DFT results

Compound  Symmetry  System  Theory  Remark  RPBE activation energy for H₂ dissociation from the gas phase [eV]  RPBE transition-state energy for H₂ dissociation [eV]
KPtIn3  Pnma  (101) surface  RPBE  on (101), next to K and Pt  0.64  0.64